Simulation summary

r²SCAN gives an F-decorated As vacancy near the Al2O3 interface on the Ga-terminated GaAs(001) surface (1.7 Å into GaAs from interface 1 (cation-terminated top (001) face of GaAs, in contact with Al2O3)) (remark: one site in one model; the defect moves or rebonds away from this site; includes a wider rearrangement of the stack; a lower state of another sort isn't counted; its depth differs with its charge; not checked against measurements) a F dissociation energy to an interstitial site 8.4 Å into GaAs, E_F at E_V of GaAs (positive if bound) of 2.14 eV and an energy to release F into an interstitial site 8.4 Å into GaAs, Fermi level mid-gap in GaAs of 2.14 eV.